Simulation summary

We ran DFT-HSE06 on CdCaSrSb2 (Cmc21, No. 36) and found that its net spin moment is 0.00 μB per atom.